Calculated properties

Q: What does GAM give for Rh_Al (site 2 of 2) in D022 niobium trialuminide (space group I4/mmm) (1-in-27 replacement)?
A: The DOS near EF (about ±0.4 eV) is 0.352 states/eV per atom.

Task: estimate the DFT (PBEsol) result for neutral V_O (site 6 of 8) in CaLa3Ti4O12 (space group Pm) (40-atom host supercell).
Answer: DOS near EF (about ±0.4 eV) 0.397 states/eV per atom

Task: estimate the DFT (PBEsol) result for CrIrAl2 (space group Fm-3m).
Answer: DOS near EF (about ±0.4 eV) 0.695 states/eV per atom, spin polarization ratio near the Fermi energy -67.52 % and largest on-site spin moment 2.622 μB

Task: estimate the HSE06 hybrid DFT result for a vanadium-for-titanium substitution (site 2 of 3) in Ti10Ge7 (space group P-31m) (1-in-20 replacement).
Answer: DOS near EF (about ±0.4 eV) 0.472 states/eV per atom

Q: What does DFT-LDA give for Pd5Ag2Au (space group Cmmm)?
A: The DOS near EF (about ±0.4 eV) is 0.864 states/eV per atom and the mixing enthalpy with respect to Cmmm Pd5Ag3 and Cmmm Pd5Au3 is -2.534 meV/atom.

Task: estimate the DFT (PBEsol) result for SrMg2InSn (space group I4mm).
Answer: DOS near EF (about ±0.4 eV) 0.294 states/eV per atom

Task: estimate the WC result for Cd substituting for Pd (next to 5 Pd and 5 Ti) in Ti3Pd5 (space group P4/mmm) (20% Cd).
Answer: DOS near EF (about ±0.4 eV) 0.934 states/eV per atom

Task: estimate the HISS result for MgAu5Bi (space group P4/mmm).
Answer: DOS near EF (about ±0.4 eV) 0.296 states/eV per atom

Q: What does HSE06 hybrid DFT give for ScZr2In3 (space group Cmmm)?
A: The DOS near EF (about ±0.4 eV) is 0.610 states/eV per atom.

Task: estimate the HSE06 hybrid DFT result for Zn_Pd in MnP-type palladium monosilicide (space group Pnma) (1-in-16 replacement).
Answer: DOS near EF (about ±0.4 eV) 0.237 states/eV per atom

Q: What does DFT (PBEsol) give for NbRuNiAl (space group F-43m)?
A: The DOS near EF (about ±0.4 eV) is 0.947 states/eV per atom.

Task: estimate the OFR2 result for In_Pt in L12 TiPt3 (space group Pm-3m) (In doping level: 16.7%) (remark: doubtful: the average over energy may be far from the value at the Fermi level itself, and can even change the other way).
Answer: DOS near EF (about ±0.4 eV) 0.989 states/eV per atom

Task: estimate the r²SCAN+SOC result for neutral V_Au in Pd5Au2Ag (space group Pbam) (32-atom host supercell).
Answer: DOS near EF (about ±0.4 eV) 1.028 states/eV per atom

Task: estimate the rVV10 result for neutral S_i in TaW3S2Se6 (space group P-6m2) (48-atom host supercell).
Answer: DOS near EF (about ±0.4 eV) 0.199 states/eV per atom

Q: What does DFT-LDA give for Ta2WVS8 (space group P3m1)?
A: The DOS near EF (about ±0.4 eV) is 0.491 states/eV per atom, the spin polarization ratio near the Fermi energy is -5.06 % and the largest on-site spin moment is 0.753 μB.

Task: estimate the HSE06 hybrid DFT result for neutral V_C in Ti2RhC (space group R-3m) (28-atom host supercell).
Answer: DOS near EF (about ±0.4 eV) 0.487 states/eV per atom